DFT results

Calculations on Li4Tb3SbS8 (space group R-3m) with r2SCAN (remark: 4f levels left out) yield an energy above the convex hull of 14 meV atom⁻¹, a ρ of 4.45 g/cc and a DFT+SOC formation energy of -1.765 eV per atom.